DFT results

Formula  Symmetry  Case  Theory  Remark  Result
Sc2MnPd9  P4/mmm  -  r2SCAN+rVV10  -  density of states within about 0.4 eV of the Fermi level 0.706 states/eV per atom; spin polarisation near the Fermi level -2.17 %; largest spin moment on one atom 4.271 μB
TiNbW2Al12  Pmmm  Ti_Al[0] (site 4 of 6), supercell of 32 atoms  mBEEF  -  density of states within about 0.4 eV of the Fermi level 0.362 states/eV per atom
Ta2MoGa  P4/mmm  Al_Ga, 1/8 substitution  hybrid DFT (HSE06)  -  density of states within about 0.4 eV of the Fermi level 0.416 states/eV per atom
CoPt5  Amm2  Ni substituting for Pt (site 3 of 5), 1 in 30  DFT-PBEsol  -  density of states within about 0.4 eV of the Fermi level 1.382 states/eV per atom; spin polarisation near the Fermi level -34.38 %; net spin moment of the cell 22.82 μB; largest spin moment on one atom 2.124 μB
CaPd2Sb  Pnma  Zr substituting for Ca, 1 in 8  r2SCAN-L  -  density of states within about 0.4 eV of the Fermi level 0.344 states/eV per atom
ZrSi2  C2/c  Ni_Si (next to 2 Si and 6 Zr), 1/20 substitution  HISS  -  density of states within about 0.4 eV of the Fermi level 0.198 states/eV per atom
TiAu2Zn2  Cmcm  V_Zn[0] (14-fold site), supercell of 30 atoms  DFT (r2SCAN)  -  density of states within about 0.4 eV of the Fermi level 0.483 states/eV per atom
Mo3SnS6Se2  P3m1  Al substituting for Sn, 1 in 4  rVV10  -  density of states within about 0.4 eV of the Fermi level 0.117 states/eV per atom
Ni5GaBi  P4/mmm  Ge_Bi, 1/4 substitution  r2SCAN+SOC  -  density of states within about 0.4 eV of the Fermi level 0.707 states/eV per atom
LaCu3Ga4  P4/mmm  neutral Ga vacancy, 32-atom cell  hybrid DFT (HSE06)  -  density of states within about 0.4 eV of the Fermi level 0.372 states/eV per atom
paramontroseite VO2  -  Rh_V, 1/8 substitution  SOGGA  -  density of states within about 0.4 eV of the Fermi level 0.484 states/eV per atom; spin polarisation near the Fermi level 69.76 %; net spin moment of the cell 5.949 μB; largest spin moment on one atom 1.117 μB
PdCu  R-3m  V_Cu[0], supercell of 32 atoms  DFT-PBEsol  -  density of states within about 0.4 eV of the Fermi level 0.622 states/eV per atom
Ru5Rh7  P2/m  Au_Rh (next to 5 Rh and 7 Ru), 1/14 substitution  hybrid DFT (HSE06)  -  density of states within about 0.4 eV of the Fermi level 0.739 states/eV per atom
Ni4Cu  C2/m  -  DFT (LDA)  -  density of states within about 0.4 eV of the Fermi level 1.481 states/eV per atom; spin polarisation near the Fermi level -52.39 %; largest spin moment on one atom 0.564 μB
NbWS2Se2  Cm  -  HSE06+D3(BJ)  -  density of states within about 0.4 eV of the Fermi level 0.294 states/eV per atom
PdAgF6  P-1  Cl_F (site 1 of 6), 1/36 substitution  DFT (r2SCAN)  doubtful: the average over energy may be far from the value at the Fermi level itself, and can even change the other way  density of states within about 0.4 eV of the Fermi level 0.478 states/eV per atom